Within r2SCAN, the neutral selenium vacancy (next to 3 Co and 1 Cu) in tetragonal CuFeCo₄Se₈ [I-4m2] (28-atom simulation cell, with respect to the elemental phases) (remark: not the ground state) is found to have a ΔEf of 2.4 eV.